Li3Sr8Cu2Si4I2Cl3 (0001) surface (R-3m, #166) / r2SCAN+rVV10 / surface energy: 0.3 J/m²
potassium scandium hafnium nitride (KScHf3N5) (R3m, #160), (0001) surface plane / r2SCAN / surface energy: 0.6 J/m²
Sb2SeBr4 (-111) surface (P1, #1) / r2SCAN+rVV10 / surface energy: 0.2 J/m²
La3NTe3 (Pnma), (101) surface / r2SCAN / surface energy: 0.3 J/m²
Sr6Bi3O (Cmc21), (131) surface / r2SCAN+rVV10 / surface energy: 0.5 J/m²
KLiAgSbSe4 (100) surface (I-4, #82) / r2SCAN+rVV10 / surface energy: 0.3 J/m²
lutetium zinc selenide (Lu2ZnSe4) (Fd-3m, #227), (100) surface plane / r2SCAN (remark: may be polar) / surface energy: 0.7 J/m²
niobium ruthenium germanide (Nb2Ru3Ge2) (R3m, #160), (01-18) surface plane / r2SCAN (remark: may be polar) / surface energy: 2.2 J/m²
nickel zinc arsenide (Ni4Zn5As4) (P-43m, #215), (210) surface plane, non-spin-polarized / r2SCAN / surface energy: 0.7 J/m²
Ti2TaN3 (P63/mmc), (10-12) surface / r2SCAN / surface energy: 2.3 J/m²
thorium silver antimonide (Th5Ag2Sb) (I4/mcm, #140), (102) surface plane / r2SCAN+rVV10 / surface energy: 1.3 J/m²
K3H(CO3) (R-3c), (11-20) surface / r2SCAN+rVV10 / surface energy: 0.3 J/m²
Ti8Ge16O47Te (100) surface (P1, #1) / r2SCAN / surface energy: 0.6 J/m²
NaCaSbO4 (011) surface (Pnma, #62) / r2SCAN / surface energy: 1.2 J/m²
SbAsS3 (101) surface (Pnma, #62) / r2SCAN+rVV10 / surface energy: 0.2 J/m²
lead bismuth telluride (Pb8Bi9Te9) (Imm2, #44), (101) surface plane / r2SCAN+rVV10 (remark: perhaps lowered by a distortion) / surface energy: 0.4 J/m²